Formula, Space group, Theory, Result
tetragonal Ba₃STe₂, I4/mmm, r2SCAN meta-GGA, E_f -2.17 eV per atom
orthorhombic ordered Hf₀.₅Ti₀.₅Nb₃, Cmmm, SOGGA, density of states within about 0.2 eV of the Fermi energy 1.599 states/eV per atom